Computed values

According to r2SCAN, C$_{4}$OZr$_{5}$ (R$\bar{3}$m) has a bulk modulus K of 218 GPa.